Calculations on an O atom (bonded to 1 Ga and 2 Zn at 1.78 to 1.97 Å) in low-density a-InGaZnO4 model with ρ = 4.75 g·cm⁻³ (sample 1, generated by quenching, no defect introduced) with HSE06 on r²SCAN geometries (remark: such values missed their lab check; a learned potential made the glass) yield a ¹⁷O QCC (C_Q) of 5.70 MHz.